Calculated properties

- HfTaF₆ (Fm3̄m): PBEsol (remark: doubtful: a missing or small moment may come from starting with too little spin, or none) ΔH_f -2.8 eV atom⁻¹
- ZnAsS (Pmn2₁): SevenNet-l3i5 (machine-learned potential) ΔH_f -0.2 eV atom⁻¹
- Mg2In (Immm): optPBE-vdW ΔH_f -0.1 eV atom⁻¹
- Fe₅Ga (Cmmm): optB88-vdW (remark: doubtful: it includes the strain energy of another functional's geometry) ΔH_f 0.0 eV atom⁻¹
- SrYGa4 (F-43m): r²SCAN ΔH_f -0.5 eV atom⁻¹
- InSbO₃ (R3m): PBEsol ΔH_f -1.5 eV atom⁻¹
- Na₂AlGaTe₄ (I4̄2m): r²SCAN ΔH_f -0.8 eV atom⁻¹
- CdCN₂ (cadmium carbodiimide) (R3̄m): PBEsol ΔH_f 0.1 eV atom⁻¹
- BaRh2In (R-3m): PBEsol ΔH_f -0.3 eV atom⁻¹
- ScLiO₂ (P6₃/mmc): r2SCAN+D3(BJ)-ATM ΔH_f -3.1 eV atom⁻¹
- K₂PbF₆ (potassium hexafluoroplumbate(IV)) (P3̄m1): PBEsol ΔH_f -2.4 eV atom⁻¹
- InGa₄BSb₆ (P3m1): PBEsol ΔH_f 0.1 eV atom⁻¹
- BaAgZn₂ (R3m): PBEsol ΔH_f -0.2 eV atom⁻¹
- LaAgPt₂In₂ (Cccm): r²SCAN ΔH_f -0.6 eV atom⁻¹
- CaMg₂Au₃ (P4/mmm): r2SCAN+SOC ΔH_f -0.7 eV atom⁻¹
- WRh₂Cu (I4/mmm): RPA@r2SCAN ΔH_f -0.1 eV atom⁻¹
- Zr2InMg (P4/mmm): HSE06 ΔH_f -0.1 eV atom⁻¹
- Pd₅GeSi₄ (P4/mmm): r²SCAN ΔH_f -0.2 eV atom⁻¹
- Y₃Se₂SF₃ (R32): WC ΔH_f -3.0 eV atom⁻¹
- TaTiW2 (Fm-3m): mBEEF ΔH_f 0.0 eV atom⁻¹
- Li2NbSbO6 (R-3): r²SCAN ΔH_f -2.3 eV atom⁻¹
- CoAu₃ (P4/mmm): r²SCAN (remark: not the ground state) ΔH_f 0.1 eV atom⁻¹
- LaOs2Al2B (P4/mmm): r²SCAN ΔH_f -0.6 eV atom⁻¹
- Ti₆CN₅ (P3̄1m): LDA ΔH_f -1.9 eV atom⁻¹